RuSi in Pm-3m, #221, under [211] uniaxial tensile stress by r²SCAN → small-strain Young's modulus 241 GPa
InP in P6_3mc, #186, wurtzite phase, under uniaxial tensile stress in the [0001] direction by r²SCAN → small-strain Young's modulus 120 GPa